First-principles data

With transition-state theory on rev-vdW-DF2//r2SCAN+rVV10, we obtain for the reaction Ru(EtCp)(dmpd) → Ru(dmpd)* + EtCp* (Ru(EtCp)(dmpd) = (2,4-dimethylpentadienyl)(ethylcyclopentadienyl)ruthenium) on bare W(110) slab (surface cell area 1.13 nm², p = 10 Pa) (remark: this method missed its lab check on sticking probabilities; a higher saddle may lie on the way; crowded by its periodic images; the saddle may be that of another motion) a log10(k_rev/s⁻¹) at 250 °C of -1.1 and a log10 of the reactive sticking coefficient at 250 °C of 0.0.